Computed values

Hf5Cd [P4/mmm] by PBEsol -> volume 21.2 Å³/atom
Ti2TaCu3 [Pmmm] by HSE12s (remark: doubtful: it relaxed to a cell whose proportions differ from the given one's by over 8%) -> volume 14.6 Å³/atom
Ga3B4Sb7 [R3m] by PET-OMat-S (machine-learned potential) -> volume 22.9 Å³/atom
RbTlHgS2 [P2/c] by HSE06 -> volume 39.3 Å³/atom